DFT results

r²SCAN predicts that a two-H O-vacancy complex in a-InGaZnO<sub>4</sub> cooled at 270×10¹² K s⁻¹ (mean over sites) (remark: a learned potential made the glass; not checked against measurements; the RPA puts such levels lower in energy) has a transition level ε(2+/0) measured down from the CBM of -0.69 eV and a (+2/0) charge transition level below the conduction band minimum, after any downhill hop in each charge state of -0.63 eV.